crystal, space group, system, functional, remark, result
Li2Pd2PtSN8, #12, +2.25% shear deformation between [010] and [001], PBE, -, DOS within ~0.4 eV of EF 0.570 states/eV per atom; strain energy per atom 0.729 meV per atom; σ_shear 0.953 GPa
Ti7NiSi8, #6, (001)-plane biaxial strain: -0.75%, PBE, -, DOS within ~0.4 eV of EF 0.588 states/eV per atom; strain energy per atom 0.992 meV per atom; mean in-plane normal stress in the tension-positive convention -1.786 GPa
ordered VS1.5Se0.5, #187, "P-6m2-ordered, unlike-pair fraction 20%", r²SCAN, -, DOS within ~0.4 eV of EF 0.237 states/eV per atom; spin polarisation of the electronic states near the Fermi level -24.31 %; largest atomic spin magnetic moment 0.935 μB
Mo3ReS8, P-6m2, +2% uniaxial strain along [11-20], rev-vdW-DF2, -, DOS within ~0.4 eV of EF 0.260 states/eV per atom
Pd5Pb3, #55, -, WC, -, DOS within ~0.4 eV of EF 0.484 states/eV per atom
ordered YAlGe0.75Si0.25, #38, "+3% (001) biaxial strain, out-of-plane dimension fixed", LDA, -, DOS within ~0.4 eV of EF 0.315 states/eV per atom; strain energy per atom 22.38 meV per atom; mean in-plane normal stress in the tension-positive convention 5.792 GPa
CuZn5O6, #156, -, PBE, doubtful, DOS within ~0.4 eV of EF 0.244 states/eV per atom; spin polarisation of the electronic states near the Fermi level -34.37 %; largest atomic spin magnetic moment 0.333 μB
Ni4Ag5Sn3, #156, cell parameters taken from Ni4Cu5Sn3, PBEsol, -, DOS within ~0.4 eV of EF 0.412 states/eV per atom
SrFeO2, #123, spin-unpolarized, r²SCAN, -, DOS within ~0.4 eV of EF 0.950 states/eV per atom
ZrRu2, P63/mmc, -, r²SCAN, -, DOS within ~0.4 eV of EF 0.967 states/eV per atom
VNbO4, Pc, -, SCAN, -, DOS within ~0.4 eV of EF 0.165 states/eV per atom; spin polarisation of the electronic states near the Fermi level 85.70 %; largest atomic spin magnetic moment 1.734 μB
NbW3S8, #25, (010)-plane biaxial strain: +3.6%, LAK, -, DOS within ~0.4 eV of EF 0.195 states/eV per atom
Y2CuGa8, #123, -, PBE, -, DOS within ~0.4 eV of EF 0.386 states/eV per atom
CrTiCN, Cm, "+3.6% uniaxial strain along [010], other dimensions held", PBE, -, DOS within ~0.4 eV of EF 0.292 states/eV per atom; largest atomic spin magnetic moment 2.007 μB; strain energy per atom 18.28 meV per atom; tension-positive uniaxial stress 17.11 GPa
Ta2Si2CGe3, #35, cell parameters taken from Pb2Si2CGe3, LDA, -, DOS within ~0.4 eV of EF 0.558 states/eV per atom
Cu2CdSnO4, #149, (10-10)-plane biaxial strain: +1%, LDA, -, DOS within ~0.4 eV of EF 0.186 states/eV per atom